Calculated properties

Calculations on ordered AlSe₀.₇₅S₀.₂₅ [P3m1, trigonal] with GW (G₀W₀@PBE) yield a calculated minimum vertical band gap of 3.332 eV. Calculations on ordered K₁.₅Na₁.₅Cu₃As₂ [Cm, monoclinic] (-2.25% (001) biaxial strain, out-of-plane dimension fixed) with PBE yield a calculated minimum vertical band gap of 0.679 eV.